First-principles data

ordered Na0.8Li0.2F (space group C2/m) was studied in DFT-r2SCAN, where its ΔH_f equals -2.97 eV per atom. Within DFT-r2SCAN, Na3MgNbO5 (space group P-1) (no spin) is found to have a ΔH_f of -2.51 eV per atom.